Calculated properties

We ran r2SCAN on YMg2Sr (Fm-3m, No. 225) and found that its unit cell dimension a is 7.982 angstrom, its ρ is 2.941 g/cm^3 and its average nearest-neighbor distance is 3.456 angstrom.